Simulation summary

| crystal | case | method | remark | result |
|---|---|---|---|---|
| amorphous HfO2 with 6.7 OH per nm² | reaction O-H* + HfCp2Cl2 → O-Hf(C5H5)2Cl* + HCl (HfCp2Cl2 = dichlorobis(cyclopentadienyl)hafnium) at a full inhibitor layer of (dimethylamino)trimethylsilane (bound by SiMe3(NMe2) + H* → SiC3H9* + C2H7N; 2.5 per nm²), 1.19 nm² cell, gas at 10 Pa | transition-state theory on optB88-vdW//r2SCAN+rVV10 | not checked against measurements; one patch of a glass that a learned potential made; with estimated vibrations | Arrhenius activation energy of the reaction from the adsorbed state (250 °C) 1.79 eV; log10 of the rate constant of the reaction from the adsorbed state in s⁻¹ (250 °C) -3.8; log10 of the reaction probability per collision (250 °C) -15.5 |
| bare Co(0001) surface | reaction MoCl5 → MoCl5* (between the inhibitors) at a full inhibitor layer of acetylacetone (enol) (bound by Hacac → C5H7O2* + ½ H2; 2.7 per nm²), 1.47 nm² periodic slab, gas held at 10 Pa | transition-state theory on optB88-vdW//r2SCAN+rVV10 | not checked against measurements; each molecule is taken to wait as the bound ion; from a constrained structure, not a true saddle; the adsorbed precursor is ionized, so this holds only at about one per cell; the inhibitors move aside, over an unknown barrier; the top may be a constrained point on the way into the layer; with estimated vibrations | Arrhenius activation energy of the reaction from the adsorbed state (400 °C) 2.13 eV; log10 of the rate constant of the reaction from the adsorbed state in s⁻¹ (400 °C) -3.4; log10 of the forward rate per site in s⁻¹, ignoring the reverse reaction (400 °C) -4.6 |
| a-SiO2 (4.1 OH/nm²) | reaction [C2H3O2]* + Mo(CO)6 → [C2H3O2]Mo(CO)5* + CO at a full inhibitor layer of acetic acid (bound by AcOH + OH* → C2H3O2* + H2O; 3.4 per nm²), 1.45 nm² periodic slab, gas held at 10 Pa | transition-state theory on rev-vdW-DF2//r2SCAN+rVV10 | not checked against measurements; from a constrained structure, not a true saddle; one patch of a glass that a learned potential made; the slab has a lower form; with estimated vibrations | Arrhenius activation energy of the reaction from the adsorbed state (250 °C) 1.38 eV; log10 of the rate constant of the reaction from the adsorbed state in s⁻¹ (250 °C) -0.8; log10 of the reverse rate constant in s⁻¹ (250 °C) 6.7; log10 of the reaction probability per collision (250 °C) -13.0 |
| amorphous Al2O3 with 7.2 OH per nm² | reaction O-H* + HfCl4 → O-HfCl3* + HCl at a full inhibitor layer of ethanol (bound by EtOH + OH* → C2H5O* + H2O; 5.4 per nm²), less one molecule per cell,, 1.11 nm² cell, gas at 10 Pa | transition-state theory on ωB97M-V//r2SCAN+rVV10 | not checked against measurements; one patch of a glass that a learned potential made; the slab has a lower form; with estimated vibrations | Arrhenius activation energy of the reaction from the adsorbed state (250 °C) 0.92 eV; log10 of the rate constant of the reaction from the adsorbed state in s⁻¹ (250 °C) 4.3; log10 of the reverse rate constant in s⁻¹ (250 °C) 12.2; log10 of the reaction probability per collision (250 °C) 0.0 |